P6₃/mmc Cd(0001)/Fm-3m ThO₂(111) interface
functional: r2SCAN+rVV10 with HSE06 band edges
remark: this method failed a lab check: a barrier's change between two metals on one substrate
electron barrier height: 2.38 eV
hole barrier height: 3.65 eV

Fe₅SiB₂ (I4/mcm), double counting: fixed, kelvin: 600
functional: r2SCAN+DMFT at 600 K with a fixed double counting
proportion of states on the magnetic ions at the poorer edge of the DMFT band gap, defined as 0 if the gap is absent or set by a broad band: 0.00 %

Nb₃Mg on an amorphous SiO₂ substrate
functional: r2SCAN with HSE06 band edges
remark: a learned potential made the glass; doubtful
hole barrier height: 5.91 eV

P4₂/mnm MoO₂(001)/Fm-3m NbN(100) junction
functional: r2SCAN+rVV10
work of separation per unit area: 2.25 J/m²
d_min (film–substrate): 1.99 angstrom
ΔΦ (MoO₂ relative to NbN): 1.50 eV

film of I-42d CuInS₂(110) on F-43m SiC(110)
functional: r2SCAN+rVV10 with HSE06 band edges
valence-band offset (CuInS₂ minus SiC): 0.940 eV
conduction-band offset (CuInS₂ minus SiC): -0.0951 eV

P-3m1 SrZn₂P₂(0001)/P-6m2 InSe(0001) junction
functional: r2SCAN+rVV10
work of separation per unit area: 0.461 J/m²
d_min (film–substrate): 2.73 angstrom
interface dipole barrier: 0.450 eV

Fm-3m Au(111)/R-3c Ga₂O₃(0001) interface
functional: r2SCAN+rVV10 with HSE06 band edges
remark: this method failed a lab check: a barrier's change between two metals on one substrate
electron barrier height: 2.21 eV
hole barrier height: 2.42 eV
measured: Au on Ga2O3 (β): Schottky barrier for electrons 1.07 eV (n-type, e-beam evaporated contact, ideality factor 1.02, I-V)

Fd-3m Si(111)/P2₁2₁2₁ BeO₂H₂(001) junction, fit 2
functional: r2SCAN+rVV10
work of separation per unit area: 1.04 J/m²
d_min (film–substrate): 1.78 angstrom
interface dipole barrier: 2.73 eV

P4₂/mnm RuO₂(101)/P2₁/c ZrO₂(110) junction
functional: r2SCAN+rVV10
remark: this method failed a lab check: work of separation
work of separation per unit area: 1.37 J/m²

film of F-43m SiC(110) on Fm-3m SrO(100)
functional: r2SCAN+rVV10 with HSE06 band edges
valence-band offset (SiC minus SrO): 0.182 eV
conduction-band offset (SiC minus SrO): -2.37 eV

film of P31c Si₃N₄(10-10) on P2₁/c LaTaO₄(100)
functional: r2SCAN+rVV10 with HSE06 band edges
valence-band offset (Si₃N₄ minus LaTaO₄): 2.61 eV
conduction-band offset (Si₃N₄ minus LaTaO₄): 3.75 eV

Fm-3m NbN(100)/R3m InGaZnO₄(11-20) junction
functional: r2SCAN+rVV10
d_min (film–substrate): 2.03 angstrom
interface dipole barrier: -0.906 eV

W₃Sb on an amorphous ZrO₂ substrate
functional: r2SCAN meta-GGA
remark: a learned potential made the glass; this method failed a lab check: effective work function on HfO₂
effective metal work function: 4.33 eV

P-3m1 Ta₂C(01-11)/P-3m1 Ba₅Nb₄O₁₅(0001) junction
functional: r2SCAN+rVV10
d_min (film–substrate): 2.00 angstrom
interface dipole barrier: 2.41 eV

P-62m TaN(11-20) on F-43m InP(100)
functional: r2SCAN+rVV10 with HSE06 band edges
remark: this method failed a lab check: a barrier's change between two metals on one substrate
electron barrier height: 0.814 eV
hole barrier height: 0.568 eV

Fm-3m Au(110)/F-43m Li₂AgSb(110) junction, fit 3
functional: r2SCAN+rVV10
d_min (film–substrate): 2.49 angstrom
interface dipole barrier: 1.02 eV

film of P3₁21 Te(10-10) on Pnnm RuSb₂(010)
functional: r2SCAN+rVV10 with HSE06 band edges
valence-band offset (Te minus RuSb₂): 0.333 eV
conduction-band offset (Te minus RuSb₂): 0.223 eV

Immm Ti₃B₄(001)/P-6m2 WC(10-10) junction
functional: r2SCAN+rVV10
work of separation per unit area: 4.22 J/m²
d_min (film–substrate): 1.72 angstrom
ΔΦ (Ti₃B₄ relative to WC): -1.77 eV

Y₃Zr₂N₄ (P-3m1)
functional: r2SCAN meta-GGA
E_form: -1.73 eV atom⁻¹

P63mc ZnO(0001)A on Pnma Ca3AsN(110)
functional: r2SCAN+rVV10
work of separation per unit area: 2.04 J/m²
d_min (film–substrate): 1.97 angstrom
interface dipole barrier: 1.87 eV

Fm-3m NaCl(110)/R-3m LiRhO₂(10-14) junction
functional: r2SCAN+rVV10
work of separation per unit area: 0.839 J/m²
d_min (film–substrate): 2.38 angstrom
interface dipole barrier: -0.313 eV

R-3c LaAlO3(10-14) on Fm-3m SnTe(110)
functional: r2SCAN+rVV10
work of separation per unit area: 0.610 J/m²
d_min (film–substrate): 2.18 angstrom
interface dipole barrier: -0.569 eV

F-43m InP(110)/F-43m TiNiSn(110) junction
functional: r2SCAN+rVV10
work of separation per unit area: 2.56 J/m²
d_min (film–substrate): 2.21 angstrom
interface dipole barrier: -0.0476 eV

film of Fddd RuGa₂(111) on P31c Si₃N₄(10-10)
functional: r2SCAN+rVV10 with HSE06 band edges
valence-band offset (RuGa₂ minus Si₃N₄): 2.28 eV
conduction-band offset (RuGa₂ minus Si₃N₄): -3.27 eV